DFT results

With DFT-HSE06, we obtain for the point defect In_Zr in m-ZrO₂ (charge +1, spin 1, about C1 symmetry, nucleus: O with 1 In at 2.08 Å and 2 Zr at 2.08 to 2.12 Å, 2.78 Å from the atom with the most spin) (remark: a lower, rearranged state exists) a p contribution to the site's PAW-sphere spin magnetisation of 0.058 electrons.

Calculations on the point defect Pᵢ in Co in P6₃/mmc, #194 (ferromagnetic state, most favorable site, P–Co coordination number 8, P from gaseous P2) with PBEsol on rescaled RPBE geometries (remark: not checked against measurements) yield a solution energy E_sol excluding zero-point energy of 0.82 eV and an E_sol incl. RPBE ZPE of 0.87 eV.